First-principles data

pristine TiN(100), surface N atom (bonded to 5 Ti, and to Ti of the adsorbate; level with the adsorbate-free surface's top heavy atom) beside intact adsorbed TiF4, adsorbed at a surface density of 0.86 × 10¹⁴ per cm² / RPBE ΔSCF on r²SCAN+rVV10 geometries (remark: its lab check passed, but had no case like this) / core-level N 1s binding energy (from the Fermi level, calibrated to one measured line) 397.63 eV / core-level N 1s binding-energy shift (relative to the substrate's own line) 0.41 eV
oxygen vacancy (V_O) in the vicinity of the Al2O3/GaN(0001) interface, 1.1 Å deep in a-Al2O3 on Ga-face GaN (0001), interface 1 / HSE06 (remark: one site in one model; shallow levels aren't counted; includes a wider rearrangement of the stack; a lower structure may be missing) / stable charge with the Fermi level at the VBM of GaN 2 e / stable charge with the Fermi level at the CBM of GaN 0.00 e
elementary step SiH2I2* → SiH2I* + I* on the Si termination of NiSi2(111) at 15.6 nm⁻² Ni precoverage, 1.15 nm² surface supercell / r²SCAN+rVV10//rev-vdW-DF2 (remark: the same calculation in rev-vdW-DF2 missed its lab check on clean surfaces' barriers) / reverse activation barrier from the separately adsorbed products 0.83 eV / energy of the transition state relative to the gas-phase reactant -3.06 eV
Ge(111) surface with each topmost Ge atom bonded to one H atom, etch step (*Ge)GeBr3 + H2O(g) → *GeH + GeBr3(OH)(g) (H2O breaking the last Ge-Ge back bond), 1.25 nm² supercell / HSE06-D3(BJ)//r²SCAN+rVV10 with a ωB97M-V cluster correction (remark: not checked against measurements) / adsorption energy before reaction (negative if bound) -0.23 eV / reaction energy (from the separated reactants to the separated products) 0.95 eV / reaction energy (from the separated reactants to the adsorbed products, before desorption) 0.48 eV / desorption energy of the gaseous product 0.47 eV
Ir(100): cyclo[C(CH2CH3)(O)CHCCHCH]* → cyclo[C(CH2CH3)(O)CHCCCH]* + H* / RPBE//rev-vdW-DF2 / activation barrier from the adsorbed reactant 0.51 eV
alpha-quartz SiO2, C–H defect pair (C_Si–H_i), μ_tot(q = 0) = 1 μB, μ_tot(q = -1) = 0 μB, q = -1 in a metastable atomic configuration / r2SCAN (remark: it has rearranged away from the named sites; one charge is never the lowest (negative U); such energies were too low in their lab check) / vertical photoionization energy (electron release from charge -1) 3.43 eV / vertical emission energy if radiative (hole capture at charge -1) 3.18 eV
amorphous In2O3, O atom (bonded to 3 In at 2.02 to 2.12 Å), defect-free, melt-quenched sample 7 / r²SCAN with semicore states (remark: such values missed their lab check; a learned potential made the glass) / quadrupole coupling C_Q of ¹⁷O 5.32 MHz
gaseous YCl2(NHtBu), name: (tert-butylamido)dichloroyttrium / r²SCAN-D4//ωB97X-D3(BJ) (remark: not checked against measurements) / vertical ionization energy 8.57 eV / adiabatic ionization energy (the cation is rearranged) 7.82 eV / vertical electron affinity 0.98 eV / adiabatic electron affinity 1.07 eV / anion vertical detachment energy 1.39 eV